Computed values

monoclinic ZrO2 (P2_1/c), gallium–lanthanum defect pair (Ga_Zr–La_Zr), charge -1, spin 1/2, about C1 symmetry, nucleus: La with 7 O at 2.24 to 2.52 Å, part of the defect, 4.44 Å from the atom with the most spin; PBEsol on HSE06 geometries (remark: this charge is never the stable one; the isotropic part lacks core polarization); isotropic part of the ¹³⁹La hyperfine tensor: 82.1 MHz; b(¹³⁹La) (A∥ = a_iso + 2b): 24.4 MHz
hexagonal La2O3 (P-3m1), tin substitutional on lanthanum (Sn_La), charge -2, spin 1/2, about C1 symmetry, nucleus: La with 7 O at 2.34 to 3.04 Å, 3.67 Å from the atom with the most spin; DD-PBE0 on HSE06 geometries (remark: this charge is never the stable one; the isotropic part lacks core polarization); isotropic part of the ¹³⁹La hyperfine tensor: 19.8 MHz; b(¹³⁹La) (A∥ = a_iso + 2b): 4.88 MHz